r2SCAN meta-GGA gives an In atom (bonded to 5 O; 2.89 Å from the defect) at an O vacancy holding two H (charge +2; as one H on metal and a hydroxyl; the missing O was bonded to 2 Ga and 1 Zn; nearest metals Ga at 1.9 Å, Ga at 1.9 Å, Zn at 2.6 Å, In at 3.6 Å and Ga at 3.8 Å) in InGaZnO₄ in a low-density amorphous state at 5.24 g/cm³ (remark: such values missed their lab check, which had only other elements; a learned potential made the glass; the sign means little, as η is near 1) a C_Q (e²qQ/h) of ¹¹⁵In of 285 MHz and an asymmetry ηQ of the quadrupole coupling tensor of 0.94.